formula; space group; case; method; atomic volume [Å3/atom]
SiTi₅; Cmmm; -; DFT-r2SCAN; 16.2
CuZn₇; Fmmm; -1.5% (010) biaxial strain; SevenNet-l3i5 (machine-learned potential); 14.3
SnTe₄Y₄; C2/m; +0.75% (100) biaxial strain; DFT-r2SCAN; 33.5
GePdS₄; P2/m; -; rev-vdW-DF2; 19.6
Hf₂Mn₃Pt₃; Pmmm; -; MACE-MPA-0 (machine-learned potential); 15.6
Al₃InN₂Sb₂; Cmm2; -; DFT-PBEsol; 19.4
Co₃CuNi₄; P4/mmm; -; DFT-r2SCAN; 10.7
Au5Zn3; P4/mmm; at 5 GPa; r2SCAN+D3(BJ)+SOC; 15.2